Computed values

crystal; case; method; remark; result
clean Cu(111); "surface Cu atom (bonded to 9 Cu, and to Sb of the adsorbate; level with the adsorbate-free surface's top heavy atom) beside reacted SbH3 (split into H2Sb (on Cu) and H (on Cu)), adsorption density 1.14 nm⁻²"; RPBE ΔSCF on r2SCAN+rVV10 geometries; "its lab check passed, but had no case like this; other products may be lower"; "Cu 2p3/2 core-level binding energy relative to EF (calibrated against one experimental peak) 932.92 eV; binding energy offset of the copper 2p3/2 photoemission peak from the substrate's own peak 0.11 eV"
bare (111) face of Cu2O; "surface Cu atom (bonded to O, and to Cl of the adsorbate; 0.6 Å below the adsorbate-free surface's top heavy atom) beside intact adsorbed SiMe3Cl, adsorption density 0.81 nm⁻²"; r2SCAN ΔSCF on r2SCAN+rVV10 geometries; "its lab check passed, but had no case like this; another termination may be more stable; the surface is metastable, as it has a lower form; includes a rearrangement of the slab; its calibration, in a metal, may not carry over; at best metastable, as a reacted form is lower; less sure for a transition metal in a compound"; Cu 2p3/2 binding energy (referenced to the vacuum level of the adsorbate-free surface, calibrated to one measured line) 937.75 eV